At the DD-RSH-CAM level, Au_Ga in cubic gallium phosphide shows a r_min(Au–P), charge state q = 0 of 2.37 Å, a gold displacement from the lattice site in the 0 charge state of 0.15 Å, a r_min(Au–P), charge state q = -1 of 2.38 Å, a gold displacement from the lattice site in the -1 charge state of 0.07 Å, a r_min(Au–P), charge state q = -2 of 2.36 Å and a gold displacement from the lattice site in the -2 charge state of 0.06 Å.